Simulation summary

When NaTi2O2N [P-3m1] is calculated with r²SCAN, the mean surface energy of the equilibrium shape is 1.08 J/m², the share of the equilibrium shape on its main form of face is 86 %, the flatness of the equilibrium shape is 1.2, the elongation of the equilibrium shape is 1, the sphericity of the equilibrium shape is 0.84 and the formation energy of a 5 nm particle is -2.397 eV per atom.

We ran r²SCAN on the (0001) surface of Ti3Au2C2 [R-3m] and found that its adsorption energy of whole H2O in r2SCAN is -0.26 eV.

We ran DFT-LDA on the (111) facet of ScGe2 [Cmcm] and found that its surface energy is 1.25 J/m2.

When Sn2(BF4)F3 [Pnma] is calculated with r2SCAN+rVV10, the density is 4.15 g/cm³, the energy above competing phases is -7 meV/atom and the cohesive energy is 4.68 eV/atom.

We ran r²SCAN on the (01-12) facet of CsTe2O6 [R-3m] and found that its surface energy is 0.67 J/m2.

When VWNi2B2 [Cm] is calculated with r²SCAN, the density is 10.50 g/cm³, the cohesive energy is 6.21 eV/atom and the states at Fermi level is 0.49 per eV per atom.

When the (0001) facet of Ni2Cu49Ge6 [R-3] is calculated with r²SCAN (remark: on (0001), next to Cu), the barrier to splitting adsorbed H2O in r2SCAN is 1.21 eV, the barrier to splitting gaseous H2O in r2SCAN is 0.92 eV, the energy of H2O's fragments side by side in r2SCAN is -0.43 eV and the transition-state energy for splitting H2O in r2SCAN is 0.92 eV.

We ran r2SCANh on Ba2HfTiO6 [Fm-3m] and found that its energy of formation is -3.55 eV/atom.

We ran r²SCAN on Zr8C3N2 [C2/m] and found that its shear modulus is 97 GPa and its Young's modulus is 243 GPa.

We ran r²SCAN on TlIn3As2P2 [Cmm2] and found that its bulk modulus is 59 GPa.

When La3Ag4Sn4 [Immm] is calculated with r²SCAN, the density is 7.86 g/cm³, the energy above competing phases is -33 meV/atom, the cohesive energy is 3.93 eV/atom and the states at Fermi level is 0.25 per eV per atom.

When the (001) facet of Rb2SrB3CN2 [C2] is calculated with r2SCAN+rVV10 (remark: perhaps lowered by a distortion), the surface energy is 0.22 J/m2.

When delafossite CuRhO2 [R-3m] is calculated with r²SCAN, the electronic permittivity by r2SCAN is 9.72.

When Zn11SnTe8Se4 [P1] is calculated with r2SCAN+rVV10, the shear modulus is 23 GPa and the Young's modulus is 59 GPa.

When the (011) surface of CsLiHfSe3 [Cmcm] (slab: large) is calculated with the study of adsorption in HSE06+D4 (starting from r2SCAN+rVV10's structures), the adsorption energy of CO by HSE06+D4 is -0.70 eV.

When Sr3Hf2O7 [Ccce] is calculated with r2SCAN+rVV10, the volume is 14.4 Å³/atom.

We ran r²SCAN on Cs5BaPd9Se12 [Cm] and found that its density is 5.70 g/cm³, its energy above competing phases is 45 meV/atom, its cohesive energy is 3.58 eV/atom and its states at Fermi level is 0.29 per eV per atom.

We ran r²SCAN on a neutral copper vacancy in TlCu4S3 [P4/mmm] (Cu-rich) and found that its defect formation energy is 0.24 eV.

We ran HSE on Na2NiGa6Al20O41 [C2/m] and found that its volume is 9.8 Å³/atom.

When Ho7FeI12 [R-3] is calculated with r2SCAN+rVV10, the density is 6.37 g/cm³ and the energy above competing phases is -7 meV/atom. In the lab, Ho7FeI12 (R-3) shows a density of 6.323 g/cm³ (single crystal, 293 K, X-ray density, single-crystal X-ray diffraction).

When the (110) facet of Nd4Si2PO8Cl [P21/m] is calculated with HSE06, as a correction to r2SCAN (remark: 4f levels left out), the ionisation energy by HSE06 is 4.69 eV and the electron affinity by HSE06 is 1.67 eV.

We ran HSE06+D3 on MgHfO3 [R-3] and found that its calculated least direct gap is 6.79 eV and its density is 7.44 g/cm³.

We ran r²SCAN on V2W4O17 [P2/m] and found that its energy of formation is -2.28 eV/atom.

When KTi2OTe2 [P4/mmm] is calculated with r2SCAN+rVV10, the net moment is 0.00 μB/atom.